Simulation summary

compound & symmetry & method & remark & highest-frequency Γ mode without LO–TO splitting [cm⁻¹] \\
\hline
Ba2AuN2 & C2/c & PET-OMat-S (machine-learned potential) & without LO-TO splitting & 1331 \\
NaLiSeO4 & I-4 & DFT-PBEsol & without LO-TO splitting & 838 \\
GaFe$_{5}$ & Cmmm, no. 65 & DFT-PBEsol & without LO-TO splitting & 318 \\
CaMg2Zn9 & C2/m & DFT-PBEsol & doubtful: it relaxed to a cell whose proportions differ from the given one's by over 8%; without LO-TO splitting & 263 \\